First-principles data

compound	symmetry	measured	theory	result
K(NO2)(SO4)	P3	-	DFT-HSE06	theoretical direct gap Eg^dir 2.22 eV
Ga₂O₃ (gallia)	P6₃/mmc, no. 194	Ga2O3 (β, C2/m): smallest direct gap = 4.9 eV (ARPES)	DFT-r2SCAN	theoretical direct gap Eg^dir 2.85 eV
Hg₃Te₂O₄F₄	P1̄, no. 2	-	DFT-HSE06	theoretical direct gap Eg^dir 4.25 eV; theoretical SOC-corrected band gap 4.22 eV; theoretical density 5.98 g/cm3; energy relative to competing phases -7 meV/atom
Mg₂SnO₄ (magnesium orthostannate)	Pbam, no. 55	-	DFT-HSE06	theoretical direct gap Eg^dir 4.75 eV
ordered MgSn₀.₅Ge₀.₅P₂	I4̄, no. 82	-	DFT-HSE06	theoretical direct gap Eg^dir 2.27 eV
beta-BaCu₄S₃	-	-	DFT-HSE06	theoretical direct gap Eg^dir 1.91 eV
ordered Na₁.₅Li₁.₅AlF₆	Ia3̄d, no. 230	-	DFT-HSE06	theoretical direct gap Eg^dir 9.72 eV
RbGeF₃	R3m, no. 160	-	DFT-HSE06	theoretical direct gap Eg^dir 5.35 eV
Cs₂Ge₂O₅	Cc, no. 9	-	DFT-r2SCAN	theoretical direct gap Eg^dir 3.79 eV
ZnSiSb2	I-42d	-	DFT-r2SCAN	theoretical direct gap Eg^dir 0.95 eV
TlGeBr2Cl	Cm	-	PBE0	theoretical direct gap Eg^dir 3.04 eV; theoretical density 4.18 g/cm3
CdGa₂HfN₄	R3m, no. 160	-	r2SCAN+rVV10	theoretical direct gap Eg^dir 1.42 eV